r2SCAN meta-GGA run on BaZn2P2O8 in P21/c finished: total (electronic + ionic) dielectric constant = 7
DFT (PBEsol) run on Ag3Cs3As2 in R-3m finished: computed smallest valence-to-conduction band separation at the same k-point = 1.45 eV